Crystal & Symmetry & Case & Method & Remark & Result & measured \\
\hline
Zn$_{3}$SnSi$_{2}$O$_{8}$ & C2/m, monoclinic & - & SevenNet-l3i5 (machine-learned potential) & - & formation energy from the elements -1.81 eV atom⁻¹ & - \\
LiYTi$_{2}$O$_{6}$ & R3, rhombohedral & under uniaxial strain of +1% in the [11$\bar{2}$0] direction & r²SCAN & - & mean atomic volume 11.0 Å³/atom & - \\
ordered Sc$_{2}$S$_{1.5}$Te$_{1.5}$ & Cm, monoclinic & - & PET-OMat-S+D3(BJ) (machine-learned potential) & without LO-TO splitting & highest phonon wavenumber at q = 0 (without LO–TO splitting) 325 1/cm & - \\
MnGe$_{4}$S$_{5}$ & I4, tetragonal & - & PBEsol & not the ground state; doubtful: the gap is so narrow that the bands may be inverted & hole conductivity effective mass (directional harmonic mean) 0.189 m_0 & - \\
Sn$_{5}$S$_{2}$Se$_{2}$Te & R3m, rhombohedral & under biaxial strain of -0.8% in the (10$\bar{1}$0) plane & GAM & - & theoretical band gap 0.51 eV & - \\
CaNi$_{2}$Sb$_{2}$ & P4/nmm, tetragonal & - & HSE06 & - & theoretical band gap 0.00 eV & - \\
HfPd6Sn & P4/mmm & on the lattice of HfRh6Sn & PBEsol+SOC & - & density of states within about 0.2 eV of the Fermi energy 0.175 states/eV per atom & - \\
Pd$_{8}$In$_{2}$SnPbSb$_{4}$ & Cmmm, orthorhombic & - & HSE06 & - & formation energy from the elements -0.37 eV atom⁻¹ & - \\
graphite (C) & P6$_{3}$/mmc, hexagonal & +1.5% strain along the [1$\bar{1}$00] axis, no transverse cell relaxation & mTASK & - & reflectance (589 nm) 25.71 %; RI at 589 nm 2.358; extinction coefficient k at 589 nm 1.192; RI at 193 nm 0.789; extinction coefficient k at 193 nm 0.974 & unstrained C (graphite, P63/mmc): refractive index = 2.5 (at 589 nm) \\
MnCu$_{4}$ZnGaSn & P4/mmm, tetragonal & - & r²SCAN & - & magnetization M 0.50 μB/atom & - \\
BaZnCd$_{6}$ & P4/mmm, tetragonal & under biaxial strain of +2% in the (110) plane & PBEsol & - & theoretical band gap 0.00 eV & - \\
SrSnS3 & Cmcm & - & PBEsol & doubtful: the gap is so narrow that the bands may be inverted & hole conductivity effective mass (directional harmonic mean) 0.340 m_0 & - \\